As measured, MnAs (NiAs type, P63/mmc) has a formation enthalpy of -57.7 kJ/mol (298 K). We ran LDA on MnAs (space group Pnma) and found that its E_f is -0.3 eV/atom. When CoNi3Si8 (space group Pm-3m) is calculated with PBEsol, the E_f is -0.5 eV/atom. Experimentally, SnO2 (P42/mnm) has a formation enthalpy of -580.7 kJ/mol (tetragonal, 298 K). We ran PBE on rutile SnO2 (remark: doubtful: it includes the strain energy of another functional's geometry) and found that its E_f is -1.4 eV/atom. We ran PBEsol on WCoIr (space group Imma) and found that its E_f is 0.0 eV/atom. When ScTaO4 (space group Cmmm) is calculated with PBE, the E_f is -3.2 eV/atom. When ordered In0.8Al0.2As (space group I-4) is calculated with PW91, the E_f is -0.3 eV/atom. When CaNi2Si (space group P63/mmc) is calculated with PBEsol, the E_f is -0.6 eV/atom. We ran PBE on SbNbO4 (space group Cmmm) (remark: doubtful: it includes the strain energy of another functional's geometry) and found that its E_f is -1.9 eV/atom. When InGaAl2P3As (space group Amm2) (Amm2 order with 50% unlike pairs) is calculated with PET-MAD-S 1.6 (machine-learned potential), the E_f is -0.5 eV/atom. We ran WC on Cd5HgS3Se3 (space group Cm) (remark: doubtful: it includes the strain energy of another functional's geometry) and found that its E_f is -0.5 eV/atom. We ran rVV10 on SbNbTe4 (space group P-6m2) and found that its E_f is -0.1 eV/atom. When SnZnSe2 (space group P-6m2) is calculated with LAK (remark: doubtful: it includes the strain energy of another functional's geometry), the E_f is -0.5 eV/atom. When Na4PbO3 (space group Cc) is calculated with MACE-MPA-0 (machine-learned potential), the E_f is -1.4 eV/atom. Experiment gives MgH2 (P42/mnm) a formation enthalpy of -75.6 kJ/mol, or -0.261 eV/atom. When α-MgH2 (space group P42/mnm) is calculated with r2SCAN, the E_f is -0.3 eV/atom. When TiPtSSe3 (space group P3m1) is calculated with PBEsol+D3(BJ)-ATM, the E_f is -0.8 eV/atom. When Al3Cu (space group Pm-3m) is calculated with SevenNet-0 (machine-learned potential), the E_f is 0.0 eV/atom. We ran LDA on Fe4GeSi3 (space group R3) and found that its E_f is -0.6 eV/atom. When In2Ga5N2Sb5 (space group Cm) is calculated with PET-OMAD-S (machine-learned potential) (remark: doubtful: it relaxed to a cell whose proportions differ from the given one's by over 8%), the E_f is 0.0 eV/atom. We ran PBE+D3 on an isolated sheet of PbI2 and found that its E_f is -0.9 eV/atom. When BaCo2Ge2O8 (space group P1) is calculated with PBE+U, the E_f is -2.0 eV/atom. When GaAlNAs (space group Pmm2) is calculated with revPBE (remark: doubtful: it includes the strain energy of another functional's geometry), the E_f is -0.2 eV/atom. Measurements on CaC2 (I4/mmm) find a formation enthalpy of -59.8 kJ/mol, or -0.207 eV/atom (C11, 298 K). When CaC2 (space group I4/mmm) is calculated with r2SCAN (remark: doubtful: it includes the strain energy of another functional's geometry), the E_f is -0.2 eV/atom. When Na2MgCoF6 (space group P4/mmm) is calculated with PBE+U, the E_f is -3.0 eV/atom. When Hf3SnO8 (space group C222) is calculated with PBEsol, the E_f is -3.2 eV/atom. We ran LDA on Al2TaNbO8 (space group I-4m2) and found that its E_f is -3.2 eV/atom. We ran PBEsol on HfGeCSi (space group P3m1) and found that its E_f is -0.1 eV/atom. We ran PBE on FeMn2CGa (space group P4/mmm) and found that its E_f is -0.1 eV/atom. We ran MACE-MPA-0 (machine-learned potential) on CsNaCd8As6 (space group Pmmm) and found that its E_f is -0.2 eV/atom. When LiAgB2Si2 (space group P-3m1) is calculated with r2SCAN (remark: doubtful: it includes the strain energy of another functional's geometry), the E_f is 0.1 eV/atom. We ran PBEsol on MoReS2Se2 (space group P-6m2) (remark: doubtful: it includes the strain energy of another functional's geometry) and found that its E_f is -0.5 eV/atom. When TaSnS3Se (space group P3m1) is calculated with PBE+rVV10L (remark: doubtful: it includes the strain energy of another functional's geometry), the E_f is -0.6 eV/atom. Experiment gives TiNi (phase not stated) a formation enthalpy of -16.05 kcal/mol (298 K). When TiNi (space group P4/nmm) is calculated with PBE (remark: doubtful: it includes the strain energy of another functional's geometry), the E_f is -0.3 eV/atom.